compound, system, method, isotropic part of the nitrogen-14 hyperfine tensor [MHz], ¹⁴N anisotropic hyperfine constant b (A∥ = a + 2b) [MHz], C_Q(¹⁴N) [MHz], electric field gradient asymmetry parameter, net spin within the atom's Voronoi cell [electrons], s-orbital spin population in the atom's PAW sphere [electrons]
aluminium nitride, "N-on-Al antisite defect (NAl), charge -1, spin 1/2, about Cs symmetry, nucleus: N with 2 N at 1.45 Å, part of the defect and with the most spin", HSE, 54.8, 37.5, 4.58, 0.55, 0.640, 0.027